formula & case & method & remark & result \\
\hline
gas-phase dissociation HfCp(OMe) → HfCp + OCH3 & - & B2GP-PLYP-D3(BJ)//ωB97X-D3(BJ) & not checked against measurements; spin-contaminated & 0 K bond dissociation energy 5.38 eV \\
intermediate in the aqueous cleavage of the Si-N bond of SiH-NH at a corner of the cage Si4(NH)6, whose other corners bear H (a cluster model of silicon nitride) by HF with H3O⁺ & 3 further explicit waters, etchant at 1 mol/L, its parts already together, associative path; at this point: adduct & B3LYP-D4/C-PCM & - & distance between the central Si and the leaving N 2.186 Å; new-bond length d(Si–F) 1.707 Å; angle between the newly bound group and the leaving group at the reaction center 172 degrees \\
cyclo-CH(SiH$_{2}$)CHCHCHCH adsorbed on the Ni/Si-terminated NiSi(111) surface & - & r²SCAN+rVV10//rev-vdW-DF2 & the same calculation in rev-vdW-DF2 missed its lab check & formation energy referenced to gas-phase SiH$_{4}$, CH$_{4}$ and H$_{2}$ 4.35 eV \\
Al1 As1 & As-site B & HSE06 & - & B–Al nearest-neighbour bond length for charge 0 2.13 Å; off-center distance of the B dopant, charge state 0 0.15 Å; B–Al nearest-neighbour bond length for charge -2 2.08 Å; off-center distance of the B dopant, charge state -2 0.03 Å \\